First-principles data

When a single Ir interstitial in amorphous SiO2 containing one OH group for every six Si atoms (charge q = 0, average of all cells) is calculated with HSE06 on r²SCAN geometries (remark: not checked against measurements; the glass is a bond-switching model; a lower path may be missing), the energy barrier to migrate 10 Å from the most stable site is 2.51 eV.